First-principles data

IrSi2Ti2 (space group P4/mbm) by DFT (r2SCAN) → cell parameter a 6.103 angstrom, length of lattice vector c 3.912 angstrom, density ρ 7.843 g/cm3, average nearest-neighbor distance 2.461 angstrom